Calculated properties

| Compound | Symmetry | Functional | Remark | Result |
|---|---|---|---|---|
| LuScAsTe | R3m | OFR2 | - | formation enthalpy -1.43 eV/atom |
| orthorhombic YAlC | #63 | HSE06 hybrid DFT | - | calculated VBM–CBM gap 0.00 eV |
| monoclinic ScSb3Ga4O12 | #3 | r2SCAN meta-GGA | - | electron band mass 0.64 m0 |
| tetragonal Au2Bi2O2SSe | #99 | r2SCAN+rVV10 | without LO-TO splitting | highest Γ-point phonon frequency 421 cm-1 |